First-principles data

When S at an O vacancy near the interface of SiO$_2$ with the polar faces of 4H-SiC (0.9 Å deep in amorphous SiO$_2$ measured from interface 1, SiO$_2$ on the (0001) Si face of 4H-SiC) is calculated with hybrid DFT (HSE06) (remark: one site in one model), the total spin moment in charge state +1 is 1 μ_B, the nearest-neighbor distance of the S atom, to Si, charge state +1 is 2.123 Å, the IAO partial charge on S (charge state +1) is -0.05 e and the Hirshfeld spin population of the most spin-polarized atom, S, charge state +1 is 0.57 μ_B.